{"compound": "Si(111):H (1 H per topmost Si)", "system": "ordered monolayer of the alkyne C8H6 (Si-H* + R-C≡CH → Si-CH=CHR*, R = phenyl), coverage 3.13 molecules nm⁻², 2 per surface cell", "method": "r2SCAN+rVV10 on rev-vdW-DF2 geometries", "remark": "not checked against measurements", "SAM formation energy per molecule vs the unfunctionalized surface and gas-phase precursor (negative if exothermic) [eV]": -2.47}
{"compound": "gas-phase dissociative ionization e⁻ + SiMe2F(NHSiMe3) → SiMe2(NHSiMe3) + F⁺ + 2 e⁻", "method": "r2SCAN-D4//ωB97X-D3(BJ)", "remark": "not checked against measurements", "thermochemical threshold Eth(0 K) [eV]": 24.30}
{"compound": "interstitial molecular O₂ in amorphous indium zinc oxide (In:Zn = 1:2)", "system": "at a site beside a void where it rests at charge 0 as a triplet O2 molecule, with O bonded to In at 2.38 Å, and O bonded to In at 2.57 Å", "method": "r²SCAN", "remark": "a learned potential made the glass; not checked against measurements, and a related check on crystals missed; one site in one model", "Ec − ε(0/−1) [eV]": 0.63}
{"compound": "CuAu-ordered GaAlAs2", "space_group": "P-4m2", "system": "interstitial H, an ordered alloy", "method": "DD-RSH-CAM", "remark": "a lower state may be missing; this method missed its lab check", "q_max (stable charge states) [e]": 1, "lowest stable charge state q [e]": -1}
{"compound": "gaseous SiEt3", "system": "name: triethylsilicon", "method": "binary-encounter-Bethe (BEB) theory on Hartree-Fock orbitals with an ωB97M-V threshold", "remark": "not checked against measurements", "8 eV total electron ionisation (EI) cross-section [Å²]": 0.252, "10 eV total electron ionisation (EI) cross-section [Å²]": 0.687, "12 eV total electron ionisation (EI) cross-section [Å²]": 1.27, "15 eV total electron ionisation (EI) cross-section [Å²]": 2.96, "20 eV total electron ionisation (EI) cross-section [Å²]": 7.48, "30 eV total electron ionisation (EI) cross-section [Å²]": 14.0}
{"compound": "gaseous ZnBrI", "system": "name: bromoiodozinc", "method": "PBE0-D3(BJ)//ωB97X-D3(BJ)", "vertical ionization energy [eV]": 9.79}
{"compound": "wurtzite ZnO co-doped with Li (25% of cation sites) and In (25% of cation sites)", "system": "fully relaxed, single Zn₂₄Li₁₂In₁₂O₄₈ SQS, single domain", "method": "HSE", "remark": "not checked against measurements", "stiffness matrix element C11 [GPa]": 145, "stiffness matrix element C12 [GPa]": 79, "stiffness matrix element C13 [GPa]": 70, "stiffness matrix element C33 [GPa]": 107, "stiffness matrix element C44 [GPa]": 38}
{"compound": "exchange reaction NbF₅(g) + Al(CH₃)₃(g) → Nb(CH₃)F₄(g) + Al(CH₃)₂F(g)", "method": "ωB97X-D3(BJ)", "S(TS) − ΣS(isolated starting reactants) at 298 K and 1 bar for step 2 of 2 on the singlet path [J/(mol K)]": -177.7, "zero-point part of the activation enthalpy with respect to the separated reactants in step 2 of the 2-step singlet mechanism [kJ mol⁻¹]": 7.1}
{"compound": "amorphous In-Ga oxide (In:Ga = 3:1)", "system": "O atom (of those within 4 Å) whose 1s level changes most at interstitial H (charge -1)", "method": "LAK on r2SCAN geometries", "remark": "such values missed their lab check; a learned potential made the glass; some sites aren't minima in HSE06; some sites include a lasting rearrangement of the glass; most sites probably have a lower form", "size of the quadrupole coupling C_Q of ¹⁷O (mean over the 4 sites where it's bonded to 4 In) [MHz]": 2.53}
{"compound": "gaseous gallium triiodide (GaI3)", "system": "Ga atom (bonded to 3 I), isolated molecule", "method": "HSE06 ΔSCF on r2SCAN+rVV10 geometries", "remark": "its lab check passed, but lacked some of these elements; its calibration, in a metal, may not carry over", "Ga 2p3/2 photoelectron peak position on a vacuum-referenced binding-energy scale calibrated with one experimental line [eV]": 1125.28}
{"compound": "an isolated pair of neutral Be and Ti atoms", "system": "lowest electronic state found, relative to the separate atoms", "method": "scalar-relativistic r2SCAN", "remark": "not checked against measurements; r2SCAN's free Ti atom has a configuration that isn't the lowest in CCSD(T)", "V(r = 1.2 Å) [eV]": 8.198, "V(r = 1.3 Å) [eV]": 5.763, "V(r = 1.4 Å) [eV]": 4.173, "V(r = 1.5 Å) [eV]": 3.030, "V(r = 1.6 Å) [eV]": 1.845, "V(r = 1.8 Å) [eV]": 0.369}
{"compound": "pristine (110) surface of NiAl", "system": "reaction MoO2Cl2 → MoO2Cl* + Cl*, cell footprint 0.92 nm²", "method": "RPBE//r2SCAN+rVV10", "remark": "not checked against measurements", "reaction energy from the separated reactants to the adsorbed products [eV]": -0.81}